Computed values

| Formula | Symmetry | System | Theory | Result |
|---|---|---|---|---|
| N | R-3c | - | HSE06+D3 | mean distance to the closest neighbouring atom 1.102 Å; smallest first-neighbour distance of nitrogen 1.101 Å; longest N–neighbour distance in the first coordination sphere 1.102 Å |
| ordered Cd₀.₂₅Mg₀.₇₅S₀.₆₂₅Te₀.₃₇₅ | P3m1 | biaxially strained by -1% in the (0001) plane | hybrid DFT (HSE06) | calculated bandgap 1.3 eV |
| Sr2CrSbO6 | C2/m | spins parallel | hybrid DFT (HSE06) | magnetization M 0.3 μ_B/atom |
| Cd2HgS2Se | Imm2 | - | DFT-PBEsol | bulk modulus K 58 GPa |